CsAc(HF2)2F2 (C2/c, no. 15) by DFT (r2SCAN) -> volume 14.8 Å³ per atom
NaLaCr2O8 (I-4m2, no. 119) by DFT (r2SCAN) -> volume 14.5 Å³ per atom
Cu4Si (I4/m) by DFT (r2SCAN) -> volume 11.6 Å³ per atom
BaCuZn2F8 (P-1, no. 2) by r2SCAN+U -> volume 14.5 Å³ per atom
Na2Zn2(C2O4)3·2H2O (P21/c, no. 14) by r2SCAN+rVV10 -> volume 10.8 Å³ per atom
NaCeZrS4 (Imma, no. 74) by r2SCAN+rVV10 -> volume 26.0 Å³ per atom
Sc2AgSi2 (P4/mbm, no. 127) by DFT (r2SCAN) -> volume 17.8 Å³ per atom
KLiSb2Cl8 (P-1) by r2SCAN+rVV10 -> volume 28.2 Å³ per atom
Sc6IrAg5 (Cmmm) by DFT (r2SCAN) -> volume 19.3 Å³ per atom
Mn2SiB2 (Cmmm, no. 65) by DFT (r2SCAN) -> volume 9.1 Å³ per atom
Cu2AlCl6 (P-1, no. 2) by r2SCAN+U+rVV10 -> volume 24.2 Å³ per atom
W2Co5Ir (Amm2, no. 38) by DFT (r2SCAN) -> volume 12.1 Å³ per atom